Simulation summary

crystal; symmetry; system; functional; remark; substitution energy [eV]
A15 V3Co; -; point defect Sb_Co, substitution level 1/8; DFT (r2SCAN); -; 0.83
HfZr3S6Se2; P2/m; vanadium dopant on a Zr site (site 3 of 3), substitution level 1/6; HSE06+D3(BJ); doubtful: it includes the strain energy of another functional's geometry; 2.77